Computed values

| crystal | system | theory | remark | result |
|---|---|---|---|---|
| Si(110) surface with every top-layer Si atom singly H-terminated | reaction Si-H* + SiMe3(NMe2) → Si-SiMe3* + HNMe2 (ligand exchange on a hydrogen-ended surface), surface supercell of 1.25 nm² | HSE06-D3(BJ)//r²SCAN+rVV10 | not checked against measurements | activation barrier (from the adsorbed state) 1.55 eV; transition-state energy (relative to the separated reactants) 1.04 eV; reverse barrier (from the adsorbed products) 1.26 eV; overall barrier (largest rise from any state to a later one, desorption included) 1.55 eV |
| bare Cu(111) | reaction C5HF6O2* + H2O → Hhfac + OH* at a full inhibitor layer of hexafluoroacetylacetone (enol) (bound by Hhfac → C5HO2F6* + ½ H2; 2.7 per nm²), 1.48 nm² cell | rev-vdW-DF2//r²SCAN+rVV10 | r2SCAN+rVV10 missed its lab check on layers' densities and losses; includes a rearrangement of the surface | activation barrier (from the adsorbed state) 0.98 eV |